Simulation summary

IrTiLiSi (#216)
functional: r²SCANh
calculated smallest direct gap: 2.527 eV

Cu3Ag3Sn2Bi2 (Pm)
functional: r²SCAN-L
remark: doubtful
mean density of states in a window of roughly ±0.2 eV centred on EF: 0.399 states/eV per atom

Ni2Pd2CoMn (#10), -0.75% uniaxial strain parallel to [010]
functional: DFT-PBEsol
cell volume per atom: 12.2 Å³/atom

ZnCoSr2O2Se2 (#156)
functional: MACE-MPA-0 (machine-learned potential)
isotropic shear modulus μ (Hill approximation): 25.94 GPa
VRH Young's modulus: 66.93 GPa
elastic constant C11: 90.30 GPa
elastic constant C12: 42.51 GPa
elastic constant C13: 34.29 GPa
elastic constant C33: 78.73 GPa